DFT results

1. Si solute at the (11-21)[1-100] symmetrical tilt grain boundary in hcp Ru, substituting on the most compressed Ru site, one solute atom per 0.84 nm²: r²SCAN (remark: this method missed its lab check) solute segregation energy, referenced to a substitutional site in bulk Ru (negative values favour segregation) -0.16 eV